β-Si3N4 [P63/m], Zn on Si's site, charge -1, spin 1/2, about Cs symmetry, nucleus: N with 2 Si at 1.74 Å and 1 Zn at 1.99 Å, with the most spin / PBEsol on HSE06 geometries / ¹⁴N isotropic hyperfine coupling constant 15.7 MHz / ¹⁴N dipolar HFCC A_dip (A∥ = A_iso + 2A_dip) 27.0 MHz / quadrupolar coupling constant CQ for nitrogen-14 2.96 MHz / net spin within the atom's Voronoi cell 0.555 electrons